Simulation summary

Q: What does PBEsol ΔSCF on r²SCAN+rVV10 geometries give for a surface O atom (bonded to H and 2 Al; donating an H bond to I; 2.4 Å below the adsorbate-free surface's top heavy atom) beside reacted HI (split into I (with no bond to the surface) and H (on O)) on a-Al2O3 (7.2 OH/nm²) (at a coverage of 0.90/nm²) (remark: its lab check passed, but had no case like this; one small patch, and a learned potential made the glass; the surface is metastable, as it has a lower form; other products may be lower)?
A: The O 1s BE (vs. E_vac of the adsorbate-free surface, one-point calibration to experiment) is 537.89 eV and the O 1s binding energy shift relative to the substrate peak is 1.85 eV.

Q: What does HSE06 ΔSCF on r²SCAN+rVV10 geometries give for a surface O atom (bonded to Si, and to Hf of the adsorbate; 0.1 Å above the adsorbate-free surface's top heavy atom) beside the adsorbed product of the step O-Hf(MeCp)2(OMe)* + H2O → O-Hf(MeCp)2(OH)* + MeOH (earlier: Hf(MeCp)2Me(OMe) binds at O-H and loses Me as CH4) on (101) surface of α-cristobalite SiO2 with a single-silanol density of 4.9 nm⁻² (at a coverage of 0.61/nm²) (remark: its lab check passed, but had no case like this; the product may have lower forms)?
A: The O 1s BE (vs. E_vac of the adsorbate-free surface, one-point calibration to experiment) is 536.42 eV and the O 1s binding energy shift relative to the substrate peak is -1.53 eV.

Task: estimate the HSE06 ΔSCF on r²SCAN+rVV10 geometries result for a surface O atom (bonded to H and Hf, and to Al of the adsorbate; 0.1 Å above the adsorbate-free surface's top heavy atom) beside intact adsorbed AlCl3 on hydroxylated m-HfO2(-111) with terminal and bridging OH coverages of 2.3 and 2.3 nm⁻² (at a coverage of 0.76/nm²) (remark: its lab check passed, but had no case like this).
Answer: O 1s BE (vs. E_vac of the adsorbate-free surface, one-point calibration to experiment) 537.23 eV and O 1s binding energy shift relative to the substrate peak 2.04 eV

Q: What does PBEsol ΔSCF on r²SCAN+rVV10 geometries give for an O atom (in HO2; bonded to O, and to Zn of the surface; accepting an H bond from O) of reacted H2O2 (split into HO2 (on Zn) and H (on O)) on clean amorphous InGaZnO4 (at a coverage of 0.86/nm²) (remark: its lab check passed, but had no case like this; one small patch, and a learned potential made the glass; other products may be lower; less sure, as electrons probably drifted into a level that the hole pulls down)?
A: The O 1s BE (vs. E_vac of the adsorbate-free surface, one-point calibration to experiment) is 538.18 eV and the O 1s binding energy shift relative to the substrate peak is 2.09 eV.

Task: estimate the PBEsol ΔSCF on r²SCAN+rVV10 geometries result for an O atom (in C8H10O2Ru; bonded to C, and to Mo of the surface) of reacted tricarbonyl(2,3-dimethylbutadiene)ruthenium (split into C8H10O2Ru (on Mo) and CO (on Mo)) on bare Mo(110) (coverage 0.89 per nm²) (remark: its lab check passed, but had no case like this; other products may be lower).
Answer: O 1s BE (vs. E_F, one-point calibration to experiment) 530.91 eV